Crystal, Symmetry, System, Functional, Remark, Result
the gas-phase dissociative ionization e⁻ + SiMe3(NEtMe) → SiMe2(NEtMe) + CH3⁺ + 2 e⁻, -, -, B2GP-PLYP-D3(BJ)//ωB97X-D3(BJ), not checked against measurements, thermochemical threshold energy at 0 K 13.54 eV
gaseous PbBr2⁻, -, "doublet, anion of: lead dibromide", ωB97X-D3(BJ), -, Pb-Br distance (center to ligand) 2.714 Å; Br-Pb-Br angle 100 degrees
a-C:H with a hydrogen content of 36 at.% (simulation cell C96H54), -, "one He atom, at one cell's bottleneck, in a ring of 21 C atoms, centred 1.48 Å from the nearest atom of the undisturbed glass, closest contact He to H 1.77 Å", rev-vdW-DF2 on r2SCAN+rVV10 geometries, not checked against measurements; the glass is a bond-switching model, "barrier to permeation (highest point of the easiest path through the glass, relative to the free gas) 0.51 eV; barrier to diffusion (highest point of the easiest path through the glass, relative to the lowest site) 0.58 eV"
amorphous In-Ga-O with In:Ga = 1:2, -, "O atom (bonded to 3 Ga at 1.83 to 1.99 Å), defect-free, quenched sample 2", LAK on r2SCAN geometries, such values missed their lab check; a learned potential made the glass, quadrupole coupling C_Q of ¹⁷O 5.03 MHz
ruthenium at the Σ5 (210)[001] symmetric tilt grain boundary in fcc copper, -, "most stable site, one solute atom per 0.86 nm²", r2SCAN, -, shortest Ru-Cu distance from the solute 2.62 Å; Bader charge of the Ru solute -0.15 e; Hirshfeld magnetic moment of the Ru solute 0.71 μB; Voronoi volume of the Ru solute 13.6 Å³
interstitial F atom at the (211) twin interface of WSi2 (C11b), -, one solute atom per 0.85 nm², RPBE, not checked against measurements, segregation energy from an interstitial site in bulk WSi2 (negative if bound) (most stable site) -2.98 eV
"wurtzite AlN alloyed with Ca and Ge at 8.33% and 8.33% of the cation sites, respectively", -, "stress-free, one quasi-random Al40Ca4Ge4N48 cell, uniform polarization reversal through the layered hexagonal structure", r2SCAN+rVV10, not checked against measurements, "switching barrier 253.3 meV per formula unit; energy of the reversed state relative to the start, with the dopants left in place 3.9 meV per formula unit; spontaneous polarization (half the charge switched along c) 131.7 μC/cm²"
"aqueous cleavage of the Si-C bond of SiF-CH2 at a corner of the cage Si4(CH2)6, whose other corners bear H (a cluster model of SiC) by HF2⁻", -, "3 further explicit waters, etchant at 1 mol/L, associative path", ωB97M-V/C-PCM//B3LYP-D4, this method missed its lab check; the change with temperature is unreliable, "log10 of the Eyring rate per bond in s⁻¹ (80 °C, 1 mol/L of etchant) -13.0"
the gas-phase dissociative ionization e⁻ + Ni(C2H4)(CO) → Ni(C2H4) + CO⁺ + 2 e⁻, -, -, B2GP-PLYP-D3(BJ)//ωB97X-D3(BJ), not checked against measurements, thermochemical threshold energy at 0 K 16.65 eV
gaseous MnI(CO)2, -, name: dicarbonyliodomanganese, CCSD(T)//ωB97X-D3(BJ), not checked against measurements, vertical ionization energy 7.16 eV; adiabatic ionization energy 6.77 eV; adiabatic electron affinity 1.85 eV
the transition state of the gas-phase addition MoOCl4 + H2 → MoH(OH)Cl4, -, singlet path, ωB97X-D3(BJ), -, magnitude of the imaginary frequency 1830 cm-1; Mo-H distance (additional bond between the two reactants) 1.83 Å; Mo-H Mayer bond order (additional bond between the two reactants) 0.27; total Hirshfeld charge on the first reactant's atoms -0.14 e
gaseous Si(NEt2)(OMe)3, -, name: (diethylamino)trimethoxysilane, B2GP-PLYP-D3(BJ)//ωB97X-D3(BJ), not checked against measurements, vertical ionization energy 8.22 eV; adiabatic ionization energy 7.47 eV
"wurtzite AlN alloyed with B and La at 8.33% and 8.33% of the cation sites, respectively", -, "stress-free, one quasi-random Al40B4La4N48 cell, single domain", LDA, the same calculation in r2SCAN+rVV10 missed its lab check, "piezoelectric constant d33 8.5 pm/V; piezoelectric constant d31 -3.7 pm/V; piezoelectric constant d15 -5.8 pm/V; piezoelectric constant d33,f of a clamped film (along c) 5.67 pm/V"
amorphous Al2O3 with 7.2 OH/nm², -, "reaction RuCpEt(CO)2 → Ru(C5H5)Et(CO)* + CO (RuCpEt(CO)2 = dicarbonyl(cyclopentadienyl)(ethyl)ruthenium), 1.11 nm² cell", r2SCAN+rVV10, one patch of a glass that a learned potential made; the slab has a lower form, Bader charge of the reacting O atom at the transition state -1.41 e; Bader charge of the reacting Ru atom at the transition state 0.83 e; Bader charge of the reacting C atom at the transition state 1.09 e
Ta substituting for one Rh atom 2.2 Å beneath the stepped Rh(211) surface, -, -, BEEF-vdW on rescaled rev-vdW-DF2 geometries, the same calculation in rev-vdW-DF2 missed its lab check on pure metals, "substitution energy (Ta taken from solid Ta, Rh returned to solid Rh) -2.35 eV; segregation energy (from the like site 4.5 Å deep, negative if this site is favored) -0.47 eV"
"aminated monoclinic HfO2(001), with 3.8 bridging NH2 and 3.8 bridging OH per nm²", -, "band of the O-H stretch of hydrogen-bonded OH bonded to two Hf (4 modes per cell), 1.1 nm² cell", r2SCAN+rVV10, such values missed their lab check in r2SCAN+rVV10, harmonic wavenumber (intensity-weighted mean) 3061 cm-1; harmonic wavenumber with D in place of H 2233 cm-1
isolated Cl⁰–Sn⁰ atom pair, -, "lowest electronic state found, classical scattering by the repulsive part of the potential, by centre-of-mass energy", scalar-relativistic ωB97M-V, not checked against measurements, momentum-transfer cross section (at 100 eV) 4.34 Å²; momentum-transfer cross section (at 300 eV) 2.57 Å²; momentum-transfer cross section (at 1000 eV) 1.35 Å²; momentum-transfer cross section (at 3000 eV) 0.653 Å²
β-Si3N4(0001) terminated with 6.0 NH2 and 6.0 NH groups per nm², -, "reaction N-H* + N-Hf(NEtMe)3* → (N)2Hf(NEtMe)2* + HNEtMe (later ligand exchange; following N-H* + Hf(NEtMe)4 → N-Hf(NEtMe)3* + HNEtMe; the grafted Hf is bonded to one NH and one NH2 of the surface), 1.50 nm² cell", transition-state theory on ωB97M-V//r2SCAN+rVV10, r2SCAN+rVV10 missed its lab check on barriers, log10 of the rate constant of crossing the barrier in s⁻¹ (100 °C) 4.8; log10 of the rate constant of crossing the barrier in s⁻¹ (200 °C) 6.5; log10 of the rate constant of crossing the barrier in s⁻¹ (300 °C) 7.6; log10 of the rate constant of crossing the barrier in s⁻¹ (400 °C) 8.4
ZrSiO4, "I4_1/amd, no. 141", "O vacancy defect next to an interstitial H atom, in its lowest form at each charge", HSE06, not checked against measurements, "lowest principal value of the elastic dipole (positive if it expands the crystal) (charge -3, Fermi level at the valence band top) 4.4 eV; middle principal value of the elastic dipole (positive if it expands the crystal) (charge -3, Fermi level at the valence band top) 10.1 eV; highest principal value of the elastic dipole (positive if it expands the crystal) (charge -3, Fermi level at the valence band top) 16.2 eV"
Ag substitutional at the Sn site of freestanding single-layer SnO, -, -, rev-vdW-DF2, such values missed their lab check, transition level above valence band (+1/0) -0.11 eV; transition level below conduction band (+1/0) 3.16 eV; transition level relative to the vacuum level (+1/0) -5.70 eV; transition level above valence band (0/-1) 0.55 eV; transition level below conduction band (0/-1) 2.50 eV; transition level relative to the vacuum level (0/-1) -5.04 eV
first intermediate in the aqueous cleavage of the Si-N bond of Si(NHSiH3)2(OH)-NHSiH3 (a cluster model of silicon nitride) by water (helped by ethylenediamine), -, "3 further explicit waters, etchant at 1 mol/L, associative path; at this point: adduct", B3LYP-D4/C-PCM, -, Si-N distance (bond to the leaving group) 1.740 Å
gas-phase dissociative ionization e⁻ + SiHMeCl2 → SiHCl2⁺ + CH3 + 2 e⁻, -, -, r2SCAN-D4//ωB97X-D3(BJ), not checked against measurements, thermochemical threshold energy at 0 K 11.56 eV
amorphous Ta2O5 with 4.7 OH/nm², -, "reaction O-H* + HfCpCl3 → O-Hf(C5H5)Cl2* + HCl (HfCpCl3 = trichloro(cyclopentadienyl)hafnium), 1.27 nm² cell, gas at 10 Pa", transition-state theory on ωB97M-V//r2SCAN+rVV10, r2SCAN+rVV10 missed its lab check on sticking probabilities; includes a surface proton's move; one patch of a glass that a learned potential made; other bonds change too; the slab has a lower form; with estimated vibrations, "log10 of the net rate per site in s⁻¹, ignoring competing reactions (150 °C) 1.9; log10 of the net rate per site in s⁻¹, ignoring competing reactions (250 °C) 3.7; log10 of the net rate per site in s⁻¹, ignoring competing reactions (350 °C) 4.0; log10 of the net rate per site in s⁻¹, ignoring competing reactions (450 °C) 4.0"
C_Se in free-standing puckered monolayer SnSe, -, -, rev-vdW-DF2, an unsure charge correction; its spin or shape changed in this method; such values missed their lab check, transition level above valence band (+2/0) -0.29 eV; transition level below conduction band (+2/0) 1.30 eV; transition level relative to the vacuum level (+2/0) -4.83 eV